DFT results

Within one-shot HSE06 on r2SCAN+rVV10 orbitals and geometries, a freestanding (001)-oriented monoclinic ZrO2 (P21/c) thin film with a thickness of 6 cation layers (2×1 lateral cell (54 Å²), no adsorbates, 1 substitutional Ce at Zr sites, dopants in the subsurface cation layer) (remark: not checked against measurements) is found to have a doping energy per Ce atom, fluorite CeO2 source and m-ZrO2 sink of 0.156 eV per Ce.